Simulation summary

## monoclinic Co₂Ag₂Cu₃ in No. 12, (001) surface, slab thickness = 11.8 Å
EAM (force field) results
γ_surf: 1.23 J m⁻²

## tetragonal LuCo₂Ge₂ in No. 139, (100) surface, slab thickness = 5.8 Å
HSE06 results
remark: doubtful: it includes the strain energy of another functional's geometry
γ_surf: 2.15 J m⁻²